Calculated properties

When gaseous RuH(PF3) (name: hydrido(trifluorophosphine)ruthenium) is calculated with binary-encounter-Bethe (BEB) theory on G0W0 levels//ωB97X-D3(BJ) (remark: not checked against measurements), the peak electron-impact total ionization cross section (TICS) is 13.8 Å² and the electron energy at the ionization cross section maximum is 86 eV.

When gaseous ScH(NEtMe)2 (name: bis(ethylmethylamido)hydridoscandium) is calculated with binary-encounter-Bethe (BEB) theory on Hartree-Fock orbitals with an ωB97M-V threshold (remark: not checked against measurements), the peak electron-impact total ionization cross section (TICS) is 24.8 Å² and the electron energy at the ionization cross section maximum is 74 eV.

When gaseous PtF(acac) (name: (acetylacetonato)fluoroplatinum) is calculated with binary-encounter-Bethe (BEB) theory on G0W0 levels//ωB97X-D3(BJ) (remark: not checked against measurements), the peak electron-impact total ionization cross section (TICS) is 23.6 Å² and the electron energy at the ionization cross section maximum is 82 eV.

We ran binary-encounter-Bethe (BEB) theory on G0W0 levels//ωB97X-D3(BJ) on gaseous Nb(OEt)2 (name: diethoxoniobium) (remark: not checked against measurements) and found that its peak electron-impact total ionization cross section (TICS) is 22.0 Å² and its electron energy at the ionization cross section maximum is 74 eV.

When gaseous AsF (name: arsenic monofluoride) is calculated with binary-encounter-Bethe (BEB) theory on G0W0 levels//ωB97X-D3(BJ) (remark: this method missed its lab check), the peak electron-impact total ionization cross section (TICS) is 4.85 Å².

When gaseous GaCl(OiPr) (name: chloro(isopropoxo)gallium) is calculated with binary-encounter-Bethe (BEB) theory on Hartree-Fock orbitals with an ωB97M-V threshold (remark: this method missed its lab check), the peak electron-impact total ionization cross section (TICS) is 14.9 Å².

We ran binary-encounter-Bethe (BEB) theory on G0W0 levels//ωB97X-D3(BJ) on gaseous RuH(CO) (name: carbonylhydridoruthenium) (remark: not checked against measurements) and found that its peak electron-impact total ionization cross section (TICS) is 11.0 Å² and its electron energy at the ionization cross section maximum is 74 eV.

When gaseous SbCl2(NEtMe) (name: dichloro(ethylmethylamido)antimony) is calculated with binary-encounter-Bethe (BEB) theory on G0W0 levels//ωB97X-D3(BJ) (remark: this method missed its lab check), the peak electron-impact total ionization cross section (TICS) is 22.6 Å².